r2SCAN+rVV10 run on Ca2ZnN2(110) (I4/mmm) with an AlN(10-10) (P63mc) overlayer finished: ideal work of separation = 1.38 J/m2, minimum interfacial distance = 2.10 Å, interface dipole barrier = 2.06 eV
DFT-r2SCAN run on Ca8TeS7 [Fm-3m] finished: misfit strain ε on the GaAs(001) substrate (optimal simple match with symmetry preserved) = 2.1 %